{"formula": "silicon-assisted abstraction IrF6* + Si* → IrF5* + SiF* on Ir(211) precovered with 3.7 Si per nm²", "case": "1.09 nm² of surface per periodic cell", "xc": "harmonic transition-state theory on optB88-vdW//rev-vdW-DF2", "remark": "the same calculation in rev-vdW-DF2 missed its lab check on clean surfaces' barriers; it may split as it lands; only an estimate, as no saddle converged; may be too fast, as any rise to the separated fragments isn't counted", "log10 of the forward reaction rate per site in s⁻¹ at unit coverages and 200 °C": 6.3, "log10 of the forward reaction rate per site in s⁻¹ at unit coverages and 300 °C": 7.4, "log10 of the forward reaction rate per site in s⁻¹ at unit coverages and 400 °C": 8.1}
{"formula": "SiI2CH2CHCH2* → CH2CHCH2* + SiI2* on the Ni/Si-terminated NiSi(010) surface (b < a < c)", "xc": "harmonic transition-state theory on RPBE//rev-vdW-DF2", "remark": "further bonds break past the saddle", "log10(k1/s⁻¹), forward step, T = 200 °C": -1.6, "log10(k1/s⁻¹), forward step, T = 300 °C": 1.2, "log10(k1/s⁻¹), forward step, T = 400 °C": 3.1, "log10 of the site-normalized backward rate constant in s⁻¹ at unit coverages, 300 °C": 0.7}
{"formula": "decomposition Al(CH3)3* → Al(CH3)2* + CH3* at 1.2 iPr-dad nm⁻² precoverage on Al/Ni-terminated NiAl(110)", "case": "1.64 nm² cell, iPr-dad: 1,4-diisopropyl-1,4-diazabutadiene", "xc": "harmonic transition-state theory on RPBE//rev-vdW-DF2", "remark": "the reactant is unbound in this method, so this means little", "log10(k1/s⁻¹), forward step, T = 200 °C": 10.1, "log10(k1/s⁻¹), forward step, T = 300 °C": 10.5, "log10(k1/s⁻¹), forward step, T = 400 °C": 10.8}
{"formula": "CoSi2(110) surface reaction SiI3N(C(CH3)(NCH(CH3)2))(CH(CH3)2) → iPr-amd + SiI3 (Co/Si termination, all species adsorbed)", "case": "iPr-amd: N,N'-diisopropylacetamidinate", "xc": "harmonic transition-state theory on rev-vdW-DF2", "remark": "this method missed its lab check on barriers; a lower, chelated state may have been missed", "log10(k1/s⁻¹), forward step, T = 200 °C": 0.1, "log10(k1/s⁻¹), forward step, T = 300 °C": 2.3, "log10(k1/s⁻¹), forward step, T = 400 °C": 3.8}
{"formula": "reaction Hf(CH3O)(MeCp)2(CH3)* → Hf(MeCp)2(CH3)* + CH3O* on Hf/N-terminated HfN(100)", "xc": "harmonic transition-state theory on rev-vdW-DF2", "remark": "this method missed its lab check on barriers", "log10(k1/s⁻¹), forward step, T = 200 °C": 1.3, "log10(k1/s⁻¹), forward step, T = 300 °C": 3.1, "log10(k1/s⁻¹), forward step, T = 400 °C": 4.4, "log10 of the site-normalized backward rate constant in s⁻¹ at unit coverages, 300 °C": 4.8, "log10 of the reactive sticking coefficient at 300 °C": 0.0}
{"formula": "CH3CH(CH3)OH* → CH3C(CH3)OH* + H* on Rh(111) at a MeCp precoverage of 1.9 nm⁻²", "case": "1.57 nm² of surface per periodic cell", "xc": "harmonic transition-state theory on optB88-vdW//rev-vdW-DF2", "remark": "the same calculation in rev-vdW-DF2 missed its lab check on clean surfaces' barriers; may be too fast, as any rise to the separated fragments isn't counted", "log10(k1/s⁻¹), forward step, T = 200 °C": 5.1, "log10(k1/s⁻¹), forward step, T = 300 °C": 6.4, "log10(k1/s⁻¹), forward step, T = 400 °C": 7.4}
{"formula": "CF2CCHCCF* → CCCHCCF2* + F* on θ-CuAl2(101) (Al/Cu-terminated)", "xc": "harmonic transition-state theory on RPBE//rev-vdW-DF2", "remark": "the surface itself rearranges", "log10(k1/s⁻¹), forward step, T = 200 °C": 5.3, "log10(k1/s⁻¹), forward step, T = 300 °C": 6.7, "log10(k1/s⁻¹), forward step, T = 400 °C": 7.7, "log10 of the site-normalized backward rate constant in s⁻¹ at unit coverages, 300 °C": -10.2, "log10 of the reactive sticking coefficient at 300 °C": 0.0}
{"formula": "elementary step (CH3)3CNH2(ad) → (CH3)3CNH(ad) + H(ad) on acac-modified Mo(110) (ligand density 2.3 nm⁻²)", "case": "1.75 nm² cell, acac: acetylacetonate", "xc": "harmonic transition-state theory on optB88-vdW//rev-vdW-DF2", "remark": "the same calculation in rev-vdW-DF2 missed its lab check on clean surfaces' barriers; the layer has a lower arrangement that the search missed; the barrier may be too high, as the path starts above the reactants' lowest state; may be too fast, as any rise to the separated fragments isn't counted", "log10(k1/s⁻¹), forward step, T = 200 °C": 2.1, "log10(k1/s⁻¹), forward step, T = 300 °C": 4.0, "log10(k1/s⁻¹), forward step, T = 400 °C": 5.4}
{"formula": "Ta((CH3)3CNH2)(NH)* → Ta(NH)* + (CH3)3CNH2* on the N-terminated ε-TaN(10-11) surface", "xc": "harmonic transition-state theory on rev-vdW-DF2", "remark": "this method missed its lab check on barriers", "log10(k1/s⁻¹), forward step, T = 200 °C": 0.9, "log10(k1/s⁻¹), forward step, T = 300 °C": 3.2, "log10(k1/s⁻¹), forward step, T = 400 °C": 4.7, "log10 of the site-normalized backward rate constant in s⁻¹ at unit coverages, 300 °C": 1.4}
{"formula": "reaction Ru(Me-amd)2(CO)2* → Ru(Me-amd)(CO)2* + Me-amd* on Ru(0001) precovered with 15.7 Zn per nm²", "case": "1.59 nm² cell, Me-amd: N,N'-dimethylacetamidinate", "xc": "harmonic transition-state theory on optB88-vdW//rev-vdW-DF2", "remark": "the same calculation in rev-vdW-DF2 missed its lab check on clean surfaces' barriers; DFT didn't follow the whole path; may be too fast, as any rise to the separated fragments isn't counted", "log10(k1/s⁻¹), forward step, T = 200 °C": 4.9, "log10(k1/s⁻¹), forward step, T = 300 °C": 5.8, "log10(k1/s⁻¹), forward step, T = 400 °C": 6.5, "log10 of the reactive sticking coefficient at 300 °C": -6.4}
{"formula": "decomposition of RhCl(CO)2* to RhCl(CO)* + CO* on the (110) face of RhAl terminated by both aluminum and rhodium and carrying 15.8 Al adatoms per square nanometer", "case": "1.01 nm² of surface per periodic cell", "xc": "harmonic transition-state theory on r2SCAN+rVV10//rev-vdW-DF2", "remark": "the same calculation in rev-vdW-DF2 missed its lab check on clean surfaces' barriers; the surface itself rearranges; a bond is so stretched that an adsorbate may be little more than its pieces; an adsorbed state may be short-lived; it may split as it lands; the barrier may be far too high, as the path may not begin at the reactant's lowest pose; the saddle has no imaginary mode on a rigid slab; may be too fast, as any rise to the separated fragments isn't counted", "log10(k1/s⁻¹), forward step, T = 200 °C": 11.0, "log10(k1/s⁻¹), forward step, T = 300 °C": 11.2, "log10(k1/s⁻¹), forward step, T = 400 °C": 11.4}
{"formula": "cleavage of a bond to H in SiHN(CH2CH(CH3)(O))(CH3)2* forming SiN(CH2CH(CH3)(O))(CH3)2* and H* on nickel (111)", "xc": "harmonic transition-state theory on optB88-vdW//rev-vdW-DF2", "remark": "the same calculation in rev-vdW-DF2 missed its lab check on barriers", "log10(k1/s⁻¹), forward step, T = 200 °C": 9.8, "log10(k1/s⁻¹), forward step, T = 300 °C": 10.4, "log10(k1/s⁻¹), forward step, T = 400 °C": 10.8, "log10 of the site-normalized backward rate constant in s⁻¹ at unit coverages, 300 °C": 8.7}
{"formula": "ZrBr4* dissociation to ZrBr3* + Br* on the (110) face of Al-terminated D0₂₃ (ZrAl3-type) ZrAl3", "xc": "harmonic transition-state theory on RPBE//rev-vdW-DF2", "log10(k1/s⁻¹), forward step, T = 200 °C": 6.4, "log10(k1/s⁻¹), forward step, T = 300 °C": 7.6, "log10(k1/s⁻¹), forward step, T = 400 °C": 8.4, "log10 of the site-normalized backward rate constant in s⁻¹ at unit coverages, 300 °C": 8.4, "log10 of the reactive sticking coefficient at 300 °C": -0.7}